First-principles data

compound	space group	functional	bulk elastic modulus [GPa]
HfSnSSe3	P3m1	DFT (LDA)	46